## Cu3InTiSe4 (space group P21/m)
DFT-r2SCAN results
electron mass (at 16° from a): 0.81 m_e
electron mass (along b): 1.1 m_e
electron mass (at 16° from the normal to the ab plane): 2.9 m_e

## Na2CuPd2O6 (space group C2/m)
DFT-r2SCAN results
electron mass (along b): 1.3 m_e
electron mass (at 17° from [101]): 1.9 m_e
electron mass (at 12° from [10−1]): 2.9 m_e

## Cr4OF11 (space group #1)
r2SCAN+U results
electron mass (at 2° from [1−10]): 1.6 m_e
electron mass (at 6° from [110]): 38 m_e

## C10H6N4O4S2 (space group #14)
r2SCAN+rVV10 results
electron mass (at 5° from a): 3.0 m_e
electron mass (along b): 3.0 m_e
electron mass (at 5° from the normal to the ab plane): 3.7 m_e

## Ag2UO2(PO4)2 (space group C2/m)
DFT-r2SCAN results
electron mass (along b): 2.5 m_e
electron mass (along c): 3.9 m_e

## RaSeO3 (space group #11)
DFT-r2SCAN results
electron mass (at 2° from the normal to the bc plane): 1.3 m_e
electron mass (along b): 1.6 m_e
electron mass (at 2° from c): 2.9 m_e

## AgIn2AsTe2 (space group #119)
r2SCAN+rVV10 results
electron mass (in the ab plane): 0.029 m_e
electron mass (along c): 0.053 m_e

## Ti3VSb2(PO4)6 (space group #146)
r2SCAN+U results
electron mass (along c): 40 m_e